DFT results

[band alignment (HSE06, as a correction to r2SCAN+rVV10)] BiCdO₂I (Amm2, #38), (010) surface plane, against: water: energy difference EC − E(H⁺/H₂) at pH 7 (HSE06, vacuum scale) = 0.85 eV, HSE06 driving force for water oxidation at pH 7 = 0.62 eV, lesser of the available HER and OER overpotentials in neutral water at the HSE06 level = 0.62 eV